Calculated properties

Ti4InSnC2 in P-6m2
functional: PET-MAD-S 1.6 (machine-learned potential)
remark: without LO-TO splitting
top optical phonon: 592 cm-1

Zr6GeBi2 in P-62m
functional: PET-OMat-S (machine-learned potential)
remark: without LO-TO splitting
top optical phonon: 277 cm-1

YCo2Zn in R3m
functional: SevenNet-l3i5 (machine-learned potential)
remark: without LO-TO splitting
top optical phonon: 252 cm-1

Ni3Cu2Ga in P-3m1
functional: GGA-PBEsol
remark: without LO-TO splitting
top optical phonon: 271 cm-1

TaCrC2 in P4/mmm
functional: MACE-MPA-0 (machine-learned potential)
remark: without LO-TO splitting
top optical phonon: 507 cm-1

GaPt2Y in P63/mmc
functional: GGA-PBEsol
remark: without LO-TO splitting
top optical phonon: 196 cm-1

BiCuCa in P4/nmm
functional: GGA-PBEsol
remark: without LO-TO splitting
top optical phonon: 179 cm-1

VSe2H in R3m
functional: rVV10
remark: without LO-TO splitting
top optical phonon: 1004 cm-1

CdK2GeO4 in I-4
functional: GGA-PBEsol
remark: without LO-TO splitting
top optical phonon: 723 cm-1

Sn2Co4YGe4 in I-42m
functional: PET-OMat-S (machine-learned potential)
remark: without LO-TO splitting
top optical phonon: 308 cm-1

SnCu4Au4 in I4/m
functional: PET-OMAD-S (machine-learned potential)
remark: doubtful: it relaxed to a cell whose proportions differ from the given one's by over 8%; without LO-TO splitting
top optical phonon: 205 cm-1

ZnMg3Ca in P21/m
functional: MACE-MPA-0 (machine-learned potential)
remark: without LO-TO splitting
top optical phonon: 234 cm-1

GaPdO2 in R-3m
functional: SevenNet-0 (machine-learned potential)
remark: without LO-TO splitting
top optical phonon: 637 cm-1

ZnZr2C in Cmcm
functional: PET-OMAD-S (machine-learned potential)
remark: without LO-TO splitting
top optical phonon: 555 cm-1

Ni5Ga6 in Immm
functional: GGA-PBEsol
remark: without LO-TO splitting
top optical phonon: 256 cm-1

Fe7Co2 in P-3m1
functional: r²SCAN
remark: without LO-TO splitting
top optical phonon: 310 cm-1